## orthorhombic Al₁₂NiRu (space group Amm2, No. 38), neutral V(Al) (next to 9 Al, 1 Ni and 1 Ru), 28-atom supercell, referenced to the pure elements
DFT (PBEsol) results
remark: doubtful: a label or description may not fit the structure that was computed
defect formation energy: -0.1 eV

## trigonal SiP (silicon phosphide) (space group P3̄m1, No. 164), neutral V(Si), P-rich environment, 36 atoms per supercell
r2SCAN-L results
remark: doubtful: it includes the strain energy of another functional's geometry
defect formation energy: 2.3 eV

## tetragonal Sc₄SiSe₃ (space group I4/mmm, No. 139), neutral Si(Se) (site 2 of 2), 32-atom supercell, referenced to the pure elements
HSE06 hybrid DFT results
remark: doubtful: it includes the strain energy of another functional's geometry
defect formation energy: 1.7 eV

## cubic Zn₄PdSc (space group F4̄3m, No. 216), neutral V(Zn), 24-atom supercell, referenced to the pure elements
r2SCAN meta-GGA results
defect formation energy: 0.0 eV